First-principles data

Y2RhSi2 in C2/m, (010) surface, 8.3 Å film by r2SCAN+D3(BJ) (remark: doubtful: it includes the strain energy of another functional's geometry) => γ$_{surf}$ 2.01 J m-2
Ca$_{3}$Sn(10$\bar{1}$0) surface in P6$_{3}$/mmc, No. 194, 12.3 Å thick by PBEsol => γ$_{surf}$ 0.75 J m-2
ordered Zr$_{0.5}$Ti$_{0.5}$Mn$_{2}$(10$\bar{1}$0) surface in P$\bar{3}$m1, No. 164, 8.3 Å thick by r2SCAN (remark: doubtful: it includes the strain energy of another functional's geometry) => γ$_{surf}$ 2.67 J m-2
Ca$_{2}$CuAl$_{3}$ in P6$_{3}$/mmc, No. 194 by r2SCAN => enthalpy of formation -0.33 eV/atom
1T-PtS$_{2}$ in P$\bar{3}$m1, No. 164, Re$_{\mathrm{Pt}}$, 1 of 9 replaced by HSE06 => calculated largest energy gap near the Fermi level 1.163 eV, calculated HOMO-LUMO gap 1.163 eV, total magnetic moment per cell 3 μ_B, maximum atom-resolved spin moment 2.483 μ_B [expt.: undoped PtS2 (P-3m1): band gap = 0.95 eV (layer-type structure)]
BeZnCd$_{4}$Te$_{6}$ in Cm, No. 8 by PBEsol => average volume per atom 30.5 Å^3/atom
tetradymite (Bi$_{2}$Te$_{2}$S) in R$\bar{3}$m, No. 166, Si$_{\mathrm{Bi}}$, 1 of 14 replaced by LDA => total magnetic moment per cell 0.926 μ_B, maximum atom-resolved spin moment 0.349 μ_B
Ba$_{6}$SSe$_{3}$Te$_{2}$ in C2/m, No. 12, neutral Ba$_{\mathrm{i}}$, 36-atom supercell, elemental reference states by PBEsol => formation energy E$_{f}$ 1.99 eV
chalcopyrite CdSiAs$_{2}$ in I$\bar{4}$2d, No. 122, Tl$_{\mathrm{Cd}}$, 25% Tl doping by r2SCAN => lattice parameter along the a axis 6.021 Å, c 10.86 Å, average distance from the dopant site to its 4 nearest neighbors 2.785 Å, change in average atomic volume 2.650 %
Ag$_{4}$SnSe$_{5}$ in I4/m, No. 87 by MACE-MPA-0 (machine-learned potential) (remark: without LO-TO splitting) => maximum zone-center phonon frequency (no LO-TO splitting) 140 cm-1
MnPt$_{4}$Pd$_{3}$ in C2/m, No. 12, Cu$_{\mathrm{Pd}}$ (next to 4 Mn and 8 Pt), 1 of 12 replaced by PBEsol => lattice parameter along the a axis 5.478 Å, cell length b 5.477 Å, c 8.183 Å, average distance from the dopant site to its 12 nearest neighbors 2.683 Å, change in average atomic volume -0.708 %
Ga$_{3}$AlAs$_{3}$Sb in R3m, No. 160, P$_{\mathrm{As}}$ (site 2 of 3), 1 of 12 replaced by PET-OMAD-S (machine-learned potential) => ΔE$_{sub}$ -0.08 eV